Relaxed structures from a DFT study of these cases:
- an O vacancy with added Cl near the interface of SiO2 on the polar faces of GaN
- an O vacancy near the interface of SiO2 on the polar faces of GaN

They can include metastable forms and reference structures, such as a clean host or a free molecule. Learned potentials proposed many of the starting structures, and made any amorphous part.

A periodic cell (ClGa79H6N75O72Si33, net moment 1 μB), relaxed in HSE06:
266
Lattice="11.4786 0 0 -0.4415 11.4701 0 0.483 -0.349 25.1699" pbc="T T T"
N 2.319 8.871 0.433
N 8.474 7.227 0.51
N 4.615 11.14 0.603
N 9.402 4.205 0.695
N 6.269 4.902 0.737
N 3.245 5.755 0.709
N 0.137 6.499 0.719
N 5.43 8.039 0.684
N 1.908 0.48 0.849
N 1.032 3.49 0.846
N 10.728 9.587 0.824
N 7.74 10.38 0.849
N 10.334 1.211 0.903
N 7.22 1.948 0.895
N 4.136 2.743 0.961
Ga 4.092 9.374 1.212
Ga 3.74 0.906 1.347
Ga 8.034 5.453 1.261
Ga 1.902 7.083 1.257
Ga 10.275 7.758 1.251
Ga 7.218 8.573 1.324
Ga 1.048 10.109 1.316
Ga 6.778 0.139 1.388
Ga 8.999 2.455 1.435
Ga 2.787 4.016 1.427
Ga 11.143 4.758 1.361
Ga 5.021 6.226 1.361
Ga 0.583 1.726 1.495
Ga 5.905 3.209 1.52
Ga 9.476 10.912 1.492
N 8.089 5.513 3.248
N 1.927 7.068 3.235
N 10.277 7.798 3.238
N 4.12 9.339 3.208
N 6.783 0.143 3.346
N 3.707 0.911 3.323
N 11.172 4.742 3.316
N 5.019 6.276 3.299
N 7.22 8.558 3.273
N 1.048 10.09 3.274
N 0.609 1.699 3.411
N 8.983 2.457 3.383
N 5.903 3.211 3.431
N 2.796 3.998 3.358
N 9.446 10.868 3.413
Ga 3.247 5.793 3.929
Ga 0.149 6.543 3.888
Ga 8.535 7.278 3.927
Ga 5.443 8.07 3.908
Ga 2.378 8.836 3.916
Ga 10.768 9.562 3.943
Ga 4.573 11.1 3.948
Ga 1.939 0.399 3.953
Ga 10.317 1.191 4.022
Ga 7.227 1.923 4.01
Ga 4.118 2.7 3.986
Ga 1.029 3.493 3.988
Ga 9.402 4.256 3.963
Ga 6.347 5.018 3.972
Ga 7.668 10.336 3.969
N 1.929 0.402 5.901
N 7.226 1.934 5.946
N 4.126 2.71 5.93
N 1.036 3.479 5.917
N 9.405 4.251 5.914
N 6.346 5.018 5.918
N 3.27 5.786 5.87
N 0.163 6.54 5.854
N 8.541 7.285 5.888
N 5.466 8.066 5.876
N 2.389 8.844 5.873
N 10.779 9.576 5.896
N 7.678 10.338 5.925
N 4.585 11.106 5.908
N 10.325 1.179 5.965
Ga 3.688 0.913 6.529
Ga 5.905 3.231 6.546
Ga 2.799 4.013 6.52
Ga 11.184 4.752 6.51
Ga 1.942 7.053 6.48
Ga 10.306 7.802 6.516
Ga 4.153 9.324 6.548
Ga 1.057 10.1 6.55
Ga 6.795 0.146 6.551
Ga 0.629 1.688 6.563
Ga 8.992 2.458 6.562
Ga 8.094 5.519 6.59
Ga 5.026 6.288 6.551
Ga 7.228 8.558 6.553
Ga 9.455 10.846 6.554
N 2.789 4.031 8.447
N 11.178 4.739 8.444
N 1.969 7.055 8.406
N 6.809 0.153 8.504
N 3.685 0.922 8.469
N 0.652 1.689 8.515
N 8.995 2.443 8.504
N 5.909 3.237 8.494
N 5.046 6.286 8.512
N 10.3 7.801 8.466
N 7.244 8.561 8.518
N 4.18 9.322 8.519
N 1.068 10.106 8.516
N 9.48 10.837 8.515
N 8.083 5.513 8.56
Ga 4.103 2.741 9.029
Ga 0.202 6.532 8.984
Ga 10.356 1.183 9.105
Ga 7.22 1.953 9.133
Ga 1.042 3.5 9.128
Ga 9.431 4.227 9.133
Ga 3.268 5.789 9.139
Ga 2.384 8.806 9.099
Ga 7.701 10.346 9.134
Ga 4.582 11.149 9.078
Ga 1.954 0.416 9.213
Ga 6.309 4.995 9.232
Ga 8.556 7.293 9.19
Ga 5.509 8.034 9.19
Ga 10.805 9.543 9.153
N 4.052 2.775 10.911
N 0.26 6.551 10.854
N 10.372 1.164 11.033
N 2.438 8.803 11.043
N 4.573 11.171 11.038
N 7.193 1.954 11.092
N 1.002 3.549 11.075
N 9.42 4.196 11.082
N 3.296 5.804 11.053
N 7.75 10.363 11.086
N 1.997 0.412 11.23
N 8.55 7.283 11.181
N 5.533 8.064 11.223
N 10.846 9.483 11.164
N 6.262 4.968 11.251
Ga 4.183 9.367 11.429
Ga 11.173 4.866 11.59
Ga 10.393 7.615 11.639
Ga 9.545 10.846 11.559
Ga 6.814 0.156 11.675
Ga 3.786 1.06 11.689
Ga 9.005 2.395 11.675
Ga 5.768 3.125 11.704
Ga 2.783 4.042 11.728
Ga 1.95 7.014 11.744
Ga 8.071 5.448 11.757
Ga 1.162 10.046 11.819
Ga 0.625 1.763 11.851
Ga 7.302 8.629 11.898
Ga 4.948 6.284 11.955
O 10.665 6.038 13.07
O 4.891 2.05 13.183
H 2.807 3.983 13.259
H 1.748 6.893 13.256
O 8.899 1.885 13.433
O 6.014 11.165 13.365
O 8.214 5.289 13.548
O 1.431 9.63 13.57
O 7.448 9.001 13.7
O 4.734 6.4 13.785
Cl 10.39 10.993 13.783
Si 9.62 5.587 14.245
Si 6.839 10.309 14.437
Si 9.443 0.95 14.573
Si 4.91 2.386 14.793
O 6.026 3.577 14.92
Si 2.25 9.43 14.926
O 10.127 4.271 15.02
O 3.086 8.051 14.994
O 3.307 10.664 15.012
O 8.424 -0.161 15.09
Si 3.861 6.636 15.124
O 3.457 2.876 15.306
O 2.751 5.435 15.302
O 9.571 6.828 15.288
O 10.351 1.711 15.644
O 5.348 1.123 15.696
O 5.794 10.053 15.651
O 0.924 3.417 15.758
Si 2.442 3.974 15.929
Si 10.825 3.232 16.027
O 7.323 5.79 16.029
Si 4.546 11.034 15.983
Si 6.736 4.268 16.202
O 1.303 9.503 16.222
Si 8.456 6.9 16.446
O 4.719 6.706 16.542
O 7.873 3.261 16.746
O 8.082 8.467 16.686
O 10.345 9.877 16.913
O 5.596 4.398 17.345
O 2.621 4.08 17.509
Si 0.362 9.574 17.502
Si 8.876 9.601 17.541
O 4.128 10.815 17.521
O 10.297 3.405 17.565
O 7.948 10.905 17.752
Si 5.215 5.89 17.872
O 9.048 6.417 17.872
Si 8.763 3.188 18.111
O 0.425 8.163 18.309
O 0.837 10.782 18.494
O 6.541 6.412 18.696
O 8.527 1.783 18.855
Si 2.688 4.837 18.915
O 4.015 5.772 18.942
Si 4.793 -0.17 19.045
Si 7.917 0.298 19.05
O 8.266 4.339 19.144
O 1.398 5.786 19.145
Si 8.07 5.951 19.082
O 9.241 9.142 19.051
O 6.328 0.294 19.198
O 3.908 1.165 19.283
Si 0.932 7.276 19.571
Si 1.12 -0.176 20.035
O 2.785 3.635 19.971
O 3.948 10.051 20.014
O 2.226 8.004 20.204
O 1.582 1.352 20.305
Si 3.046 2.085 20.306
Si 9.35 10.081 20.375
O 8.068 11.058 20.388
O 10.611 11.083 20.427
O 8.554 6.615 20.462
O 11.19 7.103 20.641
Si 2.8 9.338 20.919
O 1.575 10.388 21.019
Si 9.736 7.349 21.294
O 9.461 8.936 21.491
O 3.91 2.185 21.666
O 5.353 0.063 22.335
O 3.212 8.906 22.432
Si 4.821 1.496 22.793
O 9.643 6.754 22.819
O 5.722 8.982 23.407
O 6.033 2.272 23.545
O 4.949 4.521 23.483
O 11.074 4.614 23.536
O 1.123 7.662 23.531
O 9.81 2.248 23.611
O 8.38 4.42 23.633
O 2.352 5.065 23.557
O 1.138 1.19 23.736
O 6.981 6.583 23.656
O 7.803 -0.234 23.811
O 4.283 6.942 23.809
Si 2.303 8.704 23.779
O 8.318 8.652 23.843
Ga 5.616 10.725 23.774
O 9.921 10.665 23.831
Ga 0.784 5.907 23.93
Si 8.532 7.067 23.947
O 1.684 10.214 23.869
O 3.712 1.053 23.956
Si 9.811 3.784 24.042
Ga 6.618 4.024 23.954
Ga 10.873 0.905 24.102
Si 3.799 5.408 24.084
Si 5.747 7.583 24.087
Si 2.333 0.29 24.264
Si 8.458 10.184 24.253
H 7.679 1.561 25.041
H 1.523 3.084 24.995
H 11.156 9.358 24.979
H 4.703 2.409 25.117

A periodic cell (ClGa79H6N75O72Si33, charge -1), relaxed in HSE06:
266
Lattice="11.4786 0 0 -0.4415 11.4701 0 0.483 -0.349 25.1699" pbc="T T T"
N 2.296 8.869 0.428
N 8.457 7.225 0.496
N 4.593 11.133 0.592
N 9.383 4.199 0.683
N 6.25 4.896 0.728
N 3.226 5.748 0.693
N 0.118 6.491 0.705
N 5.411 8.033 0.67
N 1.883 0.473 0.848
N 1.011 3.482 0.838
N 10.707 9.579 0.814
N 7.719 10.372 0.833
N 10.313 1.206 0.895
N 7.199 1.942 0.884
N 4.113 2.737 0.954
Ga 10.257 7.751 1.244
Ga 4.071 9.367 1.206
Ga 3.716 0.899 1.343
Ga 8.016 5.448 1.252
Ga 1.881 7.075 1.251
Ga 7.198 8.566 1.314
Ga 1.023 10.104 1.319
Ga 6.757 0.132 1.378
Ga 8.978 2.449 1.429
Ga 2.766 4.01 1.421
Ga 11.124 4.751 1.356
Ga 4.999 6.219 1.351
Ga 0.561 1.719 1.497
Ga 5.882 3.2 1.513
Ga 9.455 10.905 1.483
N 8.068 5.5 3.233
N 1.905 7.055 3.222
N 10.259 7.785 3.224
N 4.095 9.328 3.194
N 6.759 0.132 3.329
N 3.681 0.9 3.313
N 2.773 3.985 3.348
N 11.152 4.73 3.306
N 4.993 6.262 3.284
N 7.198 8.544 3.256
N 1.025 10.08 3.268
N 0.587 1.686 3.408
N 8.961 2.446 3.371
N 5.878 3.197 3.418
N 9.425 10.855 3.399
Ga 3.222 5.778 3.927
Ga 0.129 6.531 3.888
Ga 8.516 7.265 3.915
Ga 5.418 8.056 3.897
Ga 2.353 8.823 3.913
Ga 10.747 9.55 3.939
Ga 4.549 11.09 3.942
Ga 1.917 0.386 3.959
Ga 10.295 1.177 4.019
Ga 7.203 1.911 4.002
Ga 4.093 2.687 3.989
Ga 1.008 3.48 3.989
Ga 9.382 4.243 3.958
Ga 6.323 5.003 3.96
Ga 7.644 10.324 3.956
N 0.145 6.524 5.848
N 1.906 0.384 5.901
N 7.201 1.92 5.931
N 4.098 2.693 5.929
N 1.014 3.457 5.911
N 9.387 4.233 5.903
N 6.321 4.996 5.896
N 3.238 5.763 5.861
N 8.524 7.268 5.865
N 5.436 8.045 5.852
N 2.361 8.83 5.859
N 10.761 9.558 5.884
N 7.652 10.322 5.9
N 4.557 11.096 5.889
N 10.301 1.159 5.953
Ga 6.768 0.13 6.542
Ga 3.663 0.893 6.546
Ga 5.879 3.213 6.548
Ga 2.771 3.993 6.537
Ga 11.168 4.735 6.51
Ga 4.997 6.264 6.539
Ga 1.925 7.042 6.487
Ga 10.287 7.787 6.514
Ga 7.201 8.537 6.528
Ga 4.126 9.313 6.538
Ga 9.429 10.82 6.542
Ga 0.604 1.668 6.569
Ga 8.966 2.438 6.554
Ga 8.067 5.503 6.57
Ga 1.034 10.082 6.566
N 11.17 4.719 8.438
N 1.957 7.048 8.406
N 6.786 0.136 8.478
N 3.657 0.897 8.482
N 0.617 1.661 8.515
N 8.972 2.422 8.487
N 5.881 3.211 8.491
N 2.751 4.001 8.464
N 8.052 5.491 8.523
N 5.007 6.243 8.479
N 10.286 7.784 8.458
N 7.215 8.526 8.468
N 4.152 9.313 8.477
N 1.043 10.09 8.53
N 9.452 10.797 8.486
Ga 4.078 2.717 9.047
Ga 0.192 6.52 8.979
Ga 10.315 1.134 9.089
Ga 7.197 1.926 9.131
Ga 9.407 4.218 9.096
Ga 3.241 5.767 9.15
Ga 2.386 8.803 9.138
Ga 7.664 10.308 9.103
Ga 4.57 11.114 9.105
Ga 1.921 0.399 9.236
Ga 1.006 3.46 9.158
Ga 6.281 4.977 9.227
Ga 8.53 7.269 9.158
Ga 5.46 8.009 9.151
Ga 10.779 9.529 9.176
N 0.26 6.53 10.844
N 4.027 2.754 10.932
N 10.308 1.089 10.996
N 9.406 4.206 11.019
N 7.691 10.293 11.025
N 4.585 11.165 11.028
N 7.188 1.943 11.087
N 0.949 3.472 11.122
N 3.26 5.765 11.069
N 8.549 7.24 11.132
N 5.492 7.986 11.073
N 2.433 8.81 11.056
N 6.245 4.94 11.243
N 10.814 9.473 11.2
N 1.95 0.42 11.267
Ga 8.988 2.412 11.616
Ga 11.149 4.851 11.568
Ga 10.38 7.593 11.624
Ga 4.196 9.334 11.645
Ga 9.444 10.786 11.595
Ga 6.815 0.138 11.694
Ga 3.784 1.014 11.661
Ga 5.756 3.101 11.716
Ga 2.749 4.01 11.748
Ga 8.056 5.424 11.739
Ga 1.945 7.026 11.747
Ga 7.225 8.532 11.779
Ga 0.536 1.688 11.88
Ga 4.939 6.296 11.928
Ga 1.152 10.025 11.858
O 10.663 6.038 13.048
O 4.928 2.055 13.206
H 2.721 3.937 13.281
H 1.736 6.945 13.265
O 9.281 2.247 13.404
O 4.596 9.545 13.372
O 6.962 -0.102 13.463
O 8.23 5.276 13.53
O 7.131 8.79 13.588
O 1.429 9.759 13.628
O 4.76 6.477 13.764
Si 10.63 1.546 13.887
Cl 9.718 10.879 13.941
Si 6.039 9.921 14.01
Si 9.617 5.635 14.236
Si 4.957 2.422 14.807
O 6.075 3.613 14.921
Si 2.258 9.506 14.975
O 10.152 4.408 15.127
Si 3.953 6.766 15.131
O 3.088 8.124 15.099
O 9.548 6.941 15.202
O 3.506 2.953 15.3
O 3.165 10.819 15.284
O 2.897 5.543 15.354
O 10.854 1.862 15.451
O 5.737 10.124 15.601
O 5.359 1.192 15.762
O 1.025 3.759 15.829
Si 10.97 3.378 16.046
Si 2.587 4.101 15.969
O 7.383 5.817 16.014
Si 4.541 11.11 16.068
Si 6.793 4.301 16.195
O 1.221 9.438 16.215
Si 8.484 6.964 16.408
O 4.843 6.821 16.544
O 8.071 8.511 16.687
O 7.92 3.293 16.755
O 10.325 9.941 16.978
O 5.657 4.469 17.341
Si 0.352 9.604 17.517
O 10.371 3.36 17.56
O 2.806 4.117 17.551
Si 8.841 9.643 17.553
O 4.283 10.856 17.632
O 7.921 10.962 17.746
O 9.129 6.47 17.817
Si 5.305 5.973 17.86
Si 8.829 3.211 18.095
O 0.401 8.221 18.386
O 0.897 10.82 18.473
O 6.642 6.467 18.686
O 8.596 1.825 18.876
Si 2.802 4.908 18.936
O 4.119 5.86 18.957
Si 8.171 5.997 19.041
Si 4.875 -0.105 19.141
Si 7.965 0.354 19.079
O 8.374 4.388 19.119
O 1.497 5.852 19.132
O 9.179 9.16 19.064
O 6.391 0.402 19.332
O 3.953 1.212 19.341
Si 0.986 7.318 19.594
Si 1.168 -0.124 20.004
O 2.854 3.711 20.009
O 4.025 10.099 20.09
O 2.269 8.073 20.22
O 1.594 1.421 20.266
Si 3.063 2.145 20.323
O 8.647 6.644 20.434
Si 9.393 10.097 20.371
O 8.135 11.104 20.406
O 10.663 11.088 20.387
O 11.274 7.086 20.691
Si 2.839 9.4 20.947
O 1.635 10.477 21.016
Si 9.805 7.362 21.302
O 9.554 8.954 21.488
O 3.876 2.213 21.717
O 5.345 0.078 22.336
O 3.209 8.951 22.468
Si 4.8 1.499 22.814
O 9.656 6.76 22.822
O 5.723 8.978 23.391
O 4.94 4.527 23.466
O 11.062 4.602 23.524
O 2.339 5.062 23.539
O 1.115 7.654 23.518
O 9.791 2.244 23.598
O 6.009 2.272 23.572
O 8.365 4.417 23.618
O 6.975 6.585 23.641
O 1.123 1.197 23.732
O 7.784 -0.235 23.8
O 4.272 6.941 23.794
Si 2.274 8.711 23.789
O 8.315 8.655 23.812
Ga 5.597 10.718 23.77
O 9.903 10.67 23.82
Ga 0.769 5.899 23.918
Si 8.526 7.071 23.933
O 1.621 10.208 23.875
O 3.696 1.022 23.966
Si 9.794 3.78 24.032
Ga 6.604 4.027 23.953
Ga 10.856 0.907 24.098
Si 3.785 5.407 24.069
Si 5.736 7.58 24.073
Si 8.442 10.184 24.24
Si 2.303 0.281 24.267
H 7.657 1.557 25.03
H 1.5 3.071 24.988
H 11.14 9.352 24.97
H 4.687 2.406 25.112

A periodic cell (ClGa79H6N75O72Si33, charge -1), relaxed in HSE06:
266
Lattice="11.4786 0 0 -0.4415 11.4701 0 0.483 -0.349 25.1699" pbc="T T T"
N 2.313 8.869 0.428
N 8.471 7.224 0.493
N 4.612 11.138 0.594
N 9.402 4.201 0.683
N 6.267 4.898 0.727
N 3.243 5.749 0.697
N 0.135 6.492 0.71
N 5.425 8.037 0.673
N 1.904 0.476 0.849
N 1.031 3.483 0.84
N 10.724 9.581 0.816
N 7.737 10.377 0.837
N 10.332 1.207 0.896
N 7.221 1.944 0.883
N 4.136 2.738 0.954
Ga 10.273 7.752 1.244
Ga 4.089 9.372 1.208
Ga 3.737 0.902 1.346
Ga 8.034 5.449 1.253
Ga 1.899 7.077 1.253
Ga 7.216 8.569 1.315
Ga 1.042 10.105 1.318
Ga 6.776 0.136 1.381
Ga 8.998 2.451 1.431
Ga 2.788 4.01 1.423
Ga 11.143 4.752 1.359
Ga 5.019 6.221 1.353
Ga 0.581 1.721 1.498
Ga 5.905 3.203 1.513
Ga 9.473 10.908 1.486
N 8.093 5.501 3.235
N 1.93 7.057 3.223
N 10.281 7.787 3.225
N 4.122 9.331 3.196
N 6.787 0.135 3.332
N 3.709 0.902 3.316
N 11.177 4.731 3.309
N 5.022 6.263 3.287
N 7.224 8.546 3.259
N 1.05 10.081 3.267
N 0.612 1.688 3.409
N 8.986 2.447 3.373
N 5.908 3.199 3.419
N 2.8 3.986 3.35
N 9.449 10.857 3.402
Ga 3.25 5.782 3.924
Ga 0.153 6.534 3.887
Ga 8.54 7.265 3.921
Ga 5.446 8.058 3.9
Ga 2.38 8.826 3.911
Ga 10.771 9.551 3.939
Ga 4.579 11.091 3.945
Ga 1.943 0.388 3.958
Ga 10.32 1.179 4.022
Ga 7.23 1.913 4.008
Ga 4.125 2.689 3.989
Ga 1.034 3.482 3.989
Ga 9.406 4.245 3.961
Ga 6.352 5.004 3.968
Ga 7.669 10.326 3.962
N 0.173 6.528 5.847
N 1.94 0.386 5.9
N 7.237 1.92 5.936
N 4.141 2.695 5.928
N 1.046 3.462 5.913
N 9.415 4.233 5.905
N 6.358 4.995 5.906
N 3.274 5.768 5.856
N 8.553 7.265 5.874
N 5.47 8.046 5.854
N 2.395 8.831 5.856
N 10.789 9.56 5.883
N 7.683 10.323 5.908
N 4.597 11.096 5.892
N 10.332 1.162 5.957
Ga 3.703 0.894 6.536
Ga 2.813 3.996 6.521
Ga 11.193 4.739 6.507
Ga 5.033 6.265 6.54
Ga 1.956 7.044 6.482
Ga 10.315 7.79 6.518
Ga 7.233 8.537 6.537
Ga 4.16 9.314 6.54
Ga 9.461 10.823 6.548
Ga 6.805 0.136 6.558
Ga 0.635 1.669 6.567
Ga 8.999 2.441 6.565
Ga 5.922 3.211 6.564
Ga 8.103 5.5 6.59
Ga 1.065 10.08 6.557
N 2.809 4.005 8.442
N 11.193 4.726 8.434
N 1.989 7.048 8.4
N 6.833 0.148 8.499
N 3.709 0.898 8.468
N 0.657 1.664 8.515
N 9.013 2.423 8.497
N 5.937 3.206 8.511
N 5.052 6.244 8.479
N 10.316 7.79 8.461
N 7.251 8.525 8.479
N 4.19 9.314 8.479
N 1.077 10.083 8.517
N 9.486 10.803 8.492
N 8.097 5.48 8.55
Ga 4.126 2.716 9.041
Ga 0.222 6.524 8.977
Ga 10.346 1.141 9.098
Ga 1.057 3.486 9.108
Ga 9.449 4.198 9.143
Ga 3.281 5.771 9.135
Ga 2.421 8.802 9.131
Ga 7.702 10.308 9.114
Ga 4.614 11.117 9.107
Ga 1.978 0.388 9.197
Ga 7.262 1.932 9.187
Ga 6.319 4.977 9.243
Ga 8.565 7.266 9.173
Ga 5.495 8.008 9.159
Ga 10.811 9.533 9.176
N 0.285 6.537 10.84
N 4.082 2.754 10.923
N 10.373 1.091 11.007
N 3.296 5.776 11.047
N 2.462 8.813 11.048
N 7.733 10.294 11.039
N 4.632 11.165 11.03
N 1.017 3.518 11.051
N 9.458 4.172 11.081
N 8.578 7.234 11.149
N 5.522 7.983 11.084
N 2.023 0.404 11.211
N 7.275 1.95 11.165
N 10.845 9.476 11.201
N 6.279 4.942 11.265
Ga 0.643 1.71 11.643
Ga 11.196 4.863 11.568
Ga 10.412 7.6 11.642
Ga 4.223 9.334 11.639
Ga 9.49 10.791 11.6
Ga 6.856 0.132 11.707
Ga 3.836 1.018 11.667
Ga 5.8 3.098 11.73
Ga 2.801 4.021 11.727
Ga 1.977 7.028 11.731
Ga 8.097 5.412 11.753
Ga 7.255 8.532 11.789
Ga 1.179 10.03 11.842
Ga 9.078 2.39 11.863
Ga 4.953 6.293 11.94
O 10.666 6.126 13.052
O 4.912 2.035 13.21
H 1.747 6.925 13.242
H 2.777 3.955 13.255
O 0.315 1.857 13.429
O 4.584 9.522 13.377
O 6.947 -0.112 13.482
O 8.289 5.197 13.547
O 7.116 8.777 13.599
O 1.375 9.743 13.614
O 4.657 6.411 13.773
Si 10.271 1.686 13.894
Cl 9.572 10.976 13.942
Si 6.02 9.905 14.021
Si 9.626 5.729 14.246
Si 4.907 2.41 14.811
O 6.026 3.606 14.92
Si 2.196 9.49 14.964
Si 3.802 6.694 15.115
O 2.979 8.079 15.072
O 10.246 4.611 15.209
O 9.42 7.05 15.164
O 3.458 2.932 15.304
O 2.712 5.477 15.322
O 3.136 10.782 15.262
O 10.212 2.035 15.467
O 5.706 10.113 15.608
O 5.315 1.175 15.761
O 0.939 3.48 15.885
Si 2.461 4.02 15.962
O 7.262 5.879 15.968
Si 10.831 3.41 16.095
Si 4.497 11.091 16.06
Si 6.721 4.345 16.181
O 1.167 9.46 16.21
Si 8.365 7.019 16.38
O 4.678 6.761 16.536
O 7.888 3.387 16.745
O 7.972 8.564 16.699
O 10.265 9.947 16.962
O 5.596 4.47 17.341
O 2.711 4.121 17.538
Si 0.29 9.61 17.509
Si 8.781 9.682 17.549
O 10.298 3.445 17.633
O 4.222 10.839 17.621
O 7.885 11.017 17.739
O 9.008 6.492 17.78
Si 5.198 5.962 17.858
Si 8.743 3.275 18.12
O 0.344 8.216 18.358
O 0.828 10.816 18.482
O 6.53 6.506 18.663
O 8.49 1.881 18.877
Si 2.712 4.89 18.934
O 4.034 5.833 18.974
Si 8.062 6.046 19.026
Si 4.815 -0.114 19.126
Si 7.903 0.392 19.073
O 8.257 4.439 19.142
O 1.411 5.838 19.133
O 9.122 9.2 19.059
O 6.327 0.398 19.318
O 3.892 1.203 19.322
Si 0.92 7.317 19.575
Si 1.116 -0.136 20.019
O 2.78 3.691 20.004
O 3.969 10.094 20.08
O 2.213 8.06 20.197
O 1.556 1.401 20.297
Si 3.021 2.133 20.325
O 8.559 6.704 20.407
Si 9.33 10.129 20.372
O 8.083 11.15 20.4
O 10.611 11.105 20.408
O 11.199 7.116 20.666
Si 2.79 9.379 20.933
O 1.578 10.445 21.018
Si 9.733 7.391 21.279
O 9.476 8.98 21.485
O 3.874 2.208 21.698
O 5.346 0.079 22.334
O 3.192 8.923 22.442
Si 4.805 1.505 22.799
O 9.618 6.764 22.791
O 5.713 8.984 23.395
O 4.948 4.53 23.467
O 11.062 4.622 23.52
O 2.348 5.064 23.545
O 1.111 7.661 23.53
O 9.812 2.249 23.597
O 6.018 2.278 23.552
O 8.374 4.417 23.622
O 6.971 6.585 23.644
O 1.136 1.195 23.734
O 7.796 -0.234 23.799
O 4.274 6.945 23.8
Si 2.285 8.707 23.785
O 8.308 8.655 23.828
Ga 5.607 10.727 23.768
O 9.915 10.668 23.822
Ga 0.78 5.904 23.923
Si 8.522 7.07 23.932
O 1.653 10.212 23.874
O 3.706 1.04 23.963
Si 9.807 3.784 24.032
Ga 6.612 4.029 23.95
Ga 10.87 0.906 24.098
Si 3.795 5.409 24.074
Si 5.738 7.586 24.077
Si 8.453 10.186 24.244
Si 2.321 0.286 24.267
H 7.68 1.558 25.03
H 1.522 3.074 24.989
H 11.155 9.353 24.972
H 4.707 2.403 25.111
